DFT results

[r²SCAN+U] Cu₂NiO₄Sn (space group P2/m): b-axis hole effective mass = 1.4 m_0, m* of holes at 6° from the a-axis = 1.8 m_0, valence-band hole effective mass at an angle of 6° to the reciprocal axis c* = 5.0 m_0
[r2SCAN] Ir₃Zn₅ (space group Cmmm): shear modulus = 65.7 GPa, Young's modulus E = 177 GPa, Poisson's coefficient ν = 0.35, ρ = 13.7 g/cm3, bulk modulus under hydrostatic loading = 193 GPa, universal anisotropy = 1.2